First-principles data

TASK on r²SCAN+rVV10 geometries gives a shorted capacitor of polar (Pca21) Hf0.5Zr0.5O2 (001) on Ti-ended TiN(111) and under W(110) (8 cation planes thick, ordered alloy, rock-salt TiN and bcc W strained to fit the film, abrupt single-domain model, polarization counted from cubic fluorite, polarized toward the top interface) (remark: not checked against measurements) an out-of-plane electric field in the film (negative when opposite to the polarization) of 4.9 MV/cm.
PBEsol on r²SCAN+rVV10 geometries predicts that a shorted MIM capacitor with a wurtzite Al₀.₆₇Sc₀.₃₃N(0001) dielectric and Pt(111) electrodes (12 cation planes thick, ordered alloy with zigzag chains of the rarer cation, fcc Pt strained to fit the film, abrupt single-domain model) (remark: not checked against measurements) has an out-of-plane electric field in the film (negative when opposite to the polarization) of 1.1 MV/cm.